Computed values

short-circuited TiN(111)/wz-Al₀.₆₇Sc₀.₃₃N(0001)/TiN(111) heterostructure with each electrode terminated by its Ti plane, 8 cation planes thick, ordered alloy with zigzag chains of the minority cation, rock-salt TiN strained to the film, abrupt single-domain model, Ru replacing the metal in the electrode's first plane at the top interface, P pointing toward the top interface by TASK on r2SCAN+rVV10 geometries (remark: not checked against measurements; the electrode is strained by up to 5.6%) → change of the top interface's conduction-band barrier relative to the unmodified interface 0.04 eV